HSE06@PBE run on GeSe, sheet, -1.5% biaxial strain in its plane finished: electron affinity (EA) = 3.07 eV
PBE0@PBE run on WSSe, freestanding sheet, both in-plane lattice constants changed by +1.5% (remark: doubtful) finished: electron affinity (EA) = 2.90 eV
HSEsol run on ordered W0.5Mo0.5O3, freestanding sheet (remark: doubtful) finished: electron affinity (EA) = 7.42 eV
rev-vdW-DF2 run on ordered Sn0.5Ge0.5Sb2Te4, freestanding sheet, +2% uniaxial strain along the shortest lattice vector, other dimensions fixed finished: electron affinity (EA) = 4.41 eV
DFT (PBE) run on Mo3S4Se2, freestanding sheet, both in-plane lattice constants changed by +1% (remark: doubtful) finished: electron affinity (EA) = 4.31 eV
rSCAN run on AlN, freestanding sheet finished: electron affinity (EA) = 2.21 eV
DFT (PBEsol) run on In2Ga4Se3S3, freestanding sheet, uniaxial strain of +1.5% parallel to the shortest primitive vector (remark: doubtful) finished: electron affinity (EA) = 4.16 eV
HSE06@PBE run on ordered W0.5Mo0.5Se2, freestanding sheet finished: electron affinity (EA) = 3.23 eV
DFT (PBEsol) run on ScTeCl, freestanding sheet, cell parameters taken from GaTeCl finished: electron affinity (EA) = 5.27 eV
PW91 run on CdI2, sheet finished: electron affinity (EA) = 4.00 eV
DFT (r2SCAN) run on SnSe2, freestanding sheet finished: electron affinity (EA) = 5.24 eV
r²SCAN+rVV10 run on HgGeCl6, freestanding sheet finished: electron affinity (EA) = 4.86 eV
rev-vdW-DF2 run on ordered GeSe0.5Te0.5, freestanding sheet, both in-plane lattice constants changed by +1.5% finished: electron affinity (EA) = 3.91 eV
HSEsol run on GaCl3, sheet finished: electron affinity (EA) = 3.47 eV
DFT (r2SCAN) run on ordered Cd0.5Hg0.5Br2, freestanding sheet, uniaxial strain ε_yy = +0.8%, y in-plane and ⊥ shortest lattice vector finished: electron affinity (EA) = 4.80 eV
PBE+SOC run on GaS, freestanding sheet finished: electron affinity (EA) = 3.71 eV
HSE06@PBE run on AlIn4GaTe3Se3, sheet, -0.75% biaxial strain in its plane (remark: doubtful) finished: electron affinity (EA) = 3.56 eV
DFT (PBEsol) run on As2Se3, sheet, +2.4% uniaxial strain along a shortest lattice vector, other dimensions held finished: electron affinity (EA) = 4.72 eV
DFT (PBE) run on ordered InSe0.5S0.5, freestanding sheet, uniaxial strain of +1.2% parallel to the shortest primitive vector (remark: doubtful) finished: electron affinity (EA) = 4.64 eV
DFT (r2SCAN) run on ordered HfTe0.5Se0.5S, freestanding sheet finished: electron affinity (EA) = 4.91 eV
DFT (PBE) run on CdBr2, freestanding sheet, both in-plane lattice constants changed by +0.75% finished: electron affinity (EA) = 4.11 eV
PBE0@PBE run on Sb2SeTe2, freestanding sheet, uniaxial strain of +0.75% parallel to the shortest primitive vector (remark: doubtful) finished: electron affinity (EA) = 3.85 eV
r²SCAN+D4 run on ordered GaTe0.25Se0.25S0.5, freestanding sheet (remark: doubtful) finished: electron affinity (EA) = 3.57 eV
DFT (PBE) run on SbI3, freestanding sheet finished: electron affinity (EA) = 4.03 eV
DFT (PBE) run on GeBi2Te4, sheet finished: electron affinity (EA) = 4.24 eV
revTPSS run on ScSbSeTe2, freestanding sheet, both in-plane lattice constants changed by -1.2% (remark: doubtful) finished: electron affinity (EA) = 4.76 eV
DFT (PBE) run on HfS2, sheet finished: electron affinity (EA) = 5.09 eV
rev-vdW-DF2 run on GeSb2S4, sheet (remark: doubtful) finished: electron affinity (EA) = 6.13 eV
DFT (PBEsol) run on NbSeSCl2, freestanding sheet finished: electron affinity (EA) = 3.78 eV
DFT (PBEsol) run on ordered In0.5Ga0.5Se, freestanding sheet, both in-plane lattice constants changed by +2.25% (remark: doubtful) finished: electron affinity (EA) = 4.67 eV
DFT (PBE) run on CoCl2, freestanding sheet finished: electron affinity (EA) = 5.89 eV
PBE+D3(BJ) run on In8Te2Se5S, sheet, +3% uniaxial strain in its plane, at right angles to a shortest lattice vector finished: electron affinity (EA) = 4.37 eV